Calculated properties

According to r2SCAN+rVV10, La2SnBi5 in Cmmm has a density of states at the Fermi level of 0.54 per eV per atom.

At the r2SCAN level, Bi2ZnO6 in P42/mnm shows a number of 2p electrons per oxygen atom in filled states of 5.0 and a DOS-weighted average of E − E_F over occupied O 2p states of -2.22 eV.

According to r2SCAN+U, BaCuHgF6 in C2 has a magnetization of 0.077 T.

At the r2SCAN level, YPt5Si in P4/mmm shows a number of 4d electrons per yttrium atom in filled states of 2.2, a DOS-weighted average of E − E_F over occupied Y 4d states of -3.30 eV, a number of 5d electrons per platinum atom in filled states of 9.0, a DOS-weighted average of E − E_F over occupied Pt 5d states of -3.26 eV, a number of 3p electrons per silicon atom in filled states of 2.8 and a DOS-weighted average of E − E_F over occupied Si 3p states of -5.05 eV.

At the r2SCAN level, NaRhF4 in P21/c shows a shortest Rh–F distance of 1.93 Å and a shortest Na–F distance of 2.18 Å.

According to r2SCAN, HfTaCAs in P-3m1 has a small-sphere absorption in water over the 400–700 nm range of 15 μm²/μm³ and a small-sphere absorption in water over the 700–1350 nm range of 5.0 μm²/μm³.

According to r2SCAN, SrAgO2 in C2/m has an E_hull of 14 meV per atom, an atomisation energy per atom of 4.24 eV per atom and a density of 6.13 g/cm^3.

According to r2SCAN+rVV10, C8H6O3W in P21/c has a volume of 11.2 Å^3/atom.

At the r2SCAN level, TiNiPtZn in I-4m2 (remark: metallic, and in good metals electrons carry most of the heat) shows a B/G of 2.92, a longitudinal wave speed c_L of 5.01 km s⁻¹, a transverse sound velocity of 2.43 km s⁻¹, an average speed of sound of 2.73 km s⁻¹, a θ_D of 341 K and a glass limit of κ_lat of 0.97 W/m·K.

According to r2SCAN, Mg2ZrIn4 in I4/mmm has a principal component of the electric field gradient at the magnesium site of -1.66 ×10²¹ V/m², a Mg-site field-gradient asymmetry parameter of 0.36, a Mg NQCC (absolute value) of 8.00 MHz, a highest nuclear quadrupole resonance frequency of magnesium of 2.34 MHz, a principal component of the electric field gradient at the indium site of -16.9 ×10²¹ V/m² and an In-site field-gradient asymmetry parameter of 0.54.

At the r2SCAN level, CoNi in R-3m shows a perceptual lightness L* of 84, a redness (a*) of 2, a b* (CIELAB color) of 1 and a CIELAB chroma C* of 2.

According to r2SCAN, Sr2Ir4ZnGe3 in P-4m2 has a perceptual lightness L* of 79, a redness (a*) of 0.00, a b* (CIELAB color) of 1 and a CIELAB chroma C* of 1.